gas-phase reaction BCl3(thf) → BCl3 + THF, thf: tetrahydrofuran by PBE0-D3(BJ) -> B-O distance to the leaving ligand in the reactant 1.574 Å, total Wiberg-Mayer bond order to the leaving ligand 0.63, relaxed force constant of the bond that breaks 162 N/m, Bader charge on the leaving ligand in the reactant 0.04 e, electronic dissociation energy to unrelaxed fragments 190 kJ/mol
amorphous In-Ga oxide (In:Ga = 1:5), O vacancy holding one H (charge 0; as H on metal; the missing O was bonded to 3 Ga; nearest metals Ga at 1.6 Å, Ga at 1.9 Å, Ga at 2.3 Å, Ga at 3.4 Å and Ga at 3.6 Å) by DFT-r2SCAN (remark: not checked against measurements; a learned potential made the glass; this form is never the stable one in HSE06) -> standard deviation of the whole ESR pattern from In, Ga and H hyperfine splittings 127.2 mT, standard deviation of the whole ESR pattern from In, Ga and H hyperfine splittings (without the nucleus that adds most) 10.1 mT, participation ratio of the spin (as a share of a cell of about 180 atoms) 0.023
gas-phase dissociation WO2Et2 → W(O)Et2 + O by PBE0-D3(BJ)//ωB97X-D3(BJ) (remark: not checked against measurements; a ground state's spin is unsure) -> bond dissociation energy at 0 K 7.56 eV
α-cristobalite SiO2(101) with 4.9 single silanols per nm², surface O atom (bonded to Si, and to Si of the adsorbate; level with the adsorbate-free surface's top heavy atom) beside the adsorbed product of the step O-SiH(NMe2)2* + H → O-SiH(NMe2)(NMeCH2)* + H2 (earlier: SiH(NMe2)3 binds at O-H and loses NMe2 as HNMe2), coverage 0.61 per nm² by r²SCAN ΔSCF on r²SCAN+rVV10 geometries (remark: its lab check passed, but had no case like this; the product may have lower forms) -> core-level O 1s binding energy (from the vacuum level of the adsorbate-free surface, calibrated to one measured line) 537.60 eV, core-level O 1s binding-energy shift (relative to the substrate's own line) -0.38 eV, initial-state part of the O 1s shift (relative to the substrate's own line) -0.26 eV, final-state (screening) part of the O 1s shift (relative to the substrate's own line) -0.12 eV
AlN(10-10), with one OH on each top Al and one H on each top N, after replacing 6.5 OH per nm² by Cl, 0.93 nm² supercell by rev-vdW-DF2//r²SCAN+rVV10 (remark: the starting surface has a lower form) -> shift of the vacuum level from the unmodified surface (against the potential deep in the slab) 1.50 eV
isolated neutral Li–C atom pair, spin-polarized (unrestricted), lowest state found by scalar-relativistic r²SCAN -> net number of unpaired spins (0.05 Å apart) 1, net number of unpaired spins (0.07 Å apart) 1, net number of unpaired spins (0.1 Å apart) 1, net number of unpaired spins (0.125 Å apart) 1, net number of unpaired spins (0.15 Å apart) 1, net number of unpaired spins (0.2 Å apart) 1
sellaite (magnesium difluoride), Al interstitial defect by r²SCAN with HSE06 band edges (remark: a lower state may be missing; a further charge may be stable) -> highest stable charge 3 e, lowest stable charge 1 e
amorphous Ga-Zn-O with Ga:Zn = 1:5, random atom, pristine structure by LAK ΔSCF on r²SCAN geometries (remark: not checked against measurements; a learned potential made the glass) -> core-level Zn 2p binding-energy shift (relative to its element's mean in the defect-free film, highest of 4 sites) 0.91 eV, scatter (1σ) of the core-level Zn 2p binding-energy shift (over 4 sites) 0.48 eV
InP(110) slab, initially bare, with Cl surface coverage of 1.4 atoms per square nanometre, reaction HCl(g) → Cl(surface) + 1/2 H2(g), 1.47 nm² supercell by rev-vdW-DF2//r²SCAN+rVV10 (remark: r2SCAN+rVV10 missed its lab check on metals) -> mean reaction energy (from zero up to this coverage) -0.70 eV
one Au atom on a freestanding ML h-BN membrane with a double-vacancy (DV) defect by RPBE on r²SCAN+rVV10 geometries (remark: the same calculation in r2SCAN+rVV10 missed its lab check) -> binding energy (at its deepest site, against the free atom, positive if bound) 4.51 eV, energy relative to the free atom (at the transition state for passing through) -4.29 eV, energy relative to an adatom on the pristine sheet (at its deepest site) -4.70 eV, energy relative to an adatom on the pristine sheet (at the transition state for passing through) -4.48 eV
clean Si(100)-p(2×2) surface with asymmetric dimers, Si atom (in C3H9OSi; bonded to O and 3 C) of reacted SiMe3(OMe) (split into C3H9OSi (on Si) and CH3 (on Si)), 0.85 nm⁻² coverage by r²SCAN ΔSCF on r²SCAN+rVV10 geometries (remark: its lab check passed, but had no case like this; other products may be lower) -> core-level Si 2p3/2 binding energy (from the vacuum level of the adsorbate-free surface, calibrated to one measured line) 105.97 eV, core-level Si 2p3/2 binding-energy shift (relative to the substrate's own line) 1.72 eV, initial-state part of the Si 2p3/2 shift (relative to the substrate's own line) -0.07 eV, final-state (screening) part of the Si 2p3/2 shift (relative to the substrate's own line) 1.79 eV
low-density amorphous InGaZnO4 (5.24 g/cm³), O atom (bonded to 3 In; 3.32 Å from the defect) at an O vacancy (charge 0; the missing O was bonded to 1 In and 2 Zn; nearest metals Zn at 1.6 Å, In at 1.8 Å, Zn at 2.1 Å, Zn at 3.8 Å and In at 4.0 Å) by HSE06 on r²SCAN geometries (remark: such values missed their lab check; a learned potential made the glass) -> quadrupole coupling C_Q of ¹⁷O 4.71 MHz
the reaction CHCHCHCHCCCHCH* → CHCHCCCHCH* + C2H2* on Si-terminated IrSi(011) (axes b < a < c) by rev-vdW-DF2 -> C-C distance in the transition state (breaking bond) 2.07 Å, magnitude of the transition state's imaginary frequency (rigid slab) 419 cm-1, net Bader charge on the adsorbate in the transition state -2.35 e, zero-point correction to the forward barrier -0.08 eV
H3O⁺-mediated Si–O bond hydrolysis in Si(OH)3–OSiH3 (SiO2 cluster model) in aqueous solution, no further explicit waters, etchant at 1 mol/L, associative path by PBE0-D3(BJ)/SMD//B3LYP-D4 (remark: this method missed its lab check; with so few waters the separated reactants lie too high, so the etchant seems too reactive) -> Gibbs energy of the reactant complex relative to the separated reactants (25 °C) -4.9 kJ/mol, Gibbs energy of the first transition state relative to the separated reactants (Si-O forms, 25 °C) 76.5 kJ/mol, Gibbs energy of the intermediate relative to the separated reactants (adduct, 25 °C) 51.8 kJ/mol, Gibbs energy of the second transition state relative to the separated reactants (Si-O breaks, 25 °C) 61.7 kJ/mol, Gibbs energy of the product complex relative to the separated reactants (25 °C) 25.0 kJ/mol
gaseous Ta(NEt)Br2, name: dibromo(ethylimido)tantalum by ωB97M-V//ωB97X-D3(BJ) (remark: not checked against measurements; a ground state's spin is unsure; spin-contaminated) -> adiabatic electron affinity 1.51 eV
Al(110) + 6.7 I/nm² (adsorbed on the bare surface), reaction 1/2 I2(g) → I(surface), 0.90 nm² supercell by rev-vdW-DF2//r²SCAN+rVV10 (remark: r2SCAN+rVV10 missed its lab check) -> mean reaction energy (from zero up to this coverage) -1.48 eV, mean reaction energy (from 4.4 per nm² up to this coverage) -1.23 eV
dissociation of adsorbed C2H5 into C2H4* and H* on Al-terminated Al3Ti(110) by harmonic transition-state theory on rev-vdW-DF2 (remark: this method missed its lab check on barriers) -> log10 of the forward rate constant in s⁻¹ (200 °C) 0.5, log10 of the forward rate constant in s⁻¹ (300 °C) 2.6, log10 of the forward rate constant in s⁻¹ (400 °C) 4.1, log10 of the backward rate constant in s⁻¹ (300 °C, per site at unit coverages) 7.5
gaseous TiCl2(NH2), name: amidodichlorotitanium by ωB97X-D3(BJ) -> zero-point energy 0.741 eV, lowest harmonic wavenumber 95 cm-1, highest harmonic wavenumber 3651 cm-1
product complex (PC) for the ligand exchange TiI4(g) + Zn(C2H5)2(g) → Ti(C2H5)I3(g) + Zn(C2H5)I(g), S = 0 by ωB97X-D3(BJ) -> Ti-I distance (bond that the reaction breaks) 2.79 Å, Ti-I Mayer bond order (bond that the reaction breaks) 0.72, Zn-C distance (bond that the reaction breaks) 4.77 Å, Zn-C Mayer bond order (bond that the reaction breaks) 0.00, Ti-C distance (bond that the reaction forms) 2.04 Å, Ti-C Mayer bond order (bond that the reaction forms) 1.12
amorphous Ga-Zn-O with Ga:Zn = 1:1, O atom (neighbours Ga at 1.90 Å (which has 4 O), Ga at 1.92 Å (4 O), Ga at 2.12 Å (4 O), Zn at 2.38 Å (5 O); 1.84 Å from the defect) at an O vacancy (charge +1; the missing O was bonded to 1 Ga and 2 Zn; nearest metals Ga at 1.6 Å, Zn at 1.6 Å, Zn at 2.5 Å, Ga at 3.3 Å and Ga at 3.3 Å) by DFT-r2SCAN (remark: a learned potential made the glass; this form is never the stable one in HSE06) -> net s spin on the atom (in its PAW sphere) 0.011 electrons, net p spin on the atom (in its PAW sphere) 0.077 electrons
clean Ru(0001) surface, reaction Ru(EtCp)2 → Ru(EtCp)* + EtCp* (Ru(EtCp)2 = bis(ethylcyclopentadienyl)ruthenium), surface cell area 1.01 nm² by r²SCAN+rVV10 (remark: a structure isn't fully relaxed) -> lower bound on the transition state's imaginary frequency 85 cm-1
layered hexagonal (held flat) AlN with Zr on 18.8% of the cation sites and compensating vacancies on 6.25% of the cation sites, stress-free, one quasi-random Al36Zr9N48 cell by r²SCAN+rVV10 (remark: not checked against measurements) -> lattice constant a 3.383 Å, lattice constant c 4.300 Å
silicon nitride wet-etch step in which water, aided by H3PO4, cleaves the Si-N bond of the model cluster Si(NH2)(OH)2-N(SiH3)2 in aqueous solution, microsolvated by 3 extra waters, 1 mol/L etchant, associative route by ωB97M-V/SMD//B3LYP-D4 (remark: this method missed its lab check) -> Gibbs energy of the fourth transition state relative to the separated reactants (Si-N breaks, 25 °C) -0.7 kJ/mol, Gibbs energy of the product complex relative to the separated reactants (25 °C) -28.9 kJ/mol
hafnium zirconate (Pc, No. 7), complex of a vacant O site and C substituting for O, ordered alloy, lowest-energy configuration for each charge state by DFT-HSE06 (remark: not checked against measurements) -> lowest principal value of the elastic dipole (positive if it expands the crystal) (charge 0) -5.4 eV, middle principal value of the elastic dipole (positive if it expands the crystal) (charge 0) 8.3 eV, highest principal value of the elastic dipole (positive if it expands the crystal) (charge 0) 14.0 eV